Computed values

With DFT (PBE), we obtain for ZrTiI8 in P2 (remark: doubtful) a CBM effective mass of 2.63 m_e.

With DFT-LDA, we obtain for rhombohedral AsBiClCu in No. 160 (remark: doubtful) a CBM effective mass of 0.08 m_e.

With DFT (PBE), we obtain for tetragonal InMn$_2$NaS$_4$ in No. 121 a CBM effective mass of 1.75 m_e.

Calculations on wurtzite gallium phosphide with WC yield a CBM effective mass of 0.18 m_e. When GaP (F-43m) is measured, the electron mass is 0.25 m_e (n-type, cyclotron mass, B along [100], pulsed-field cyclotron resonance).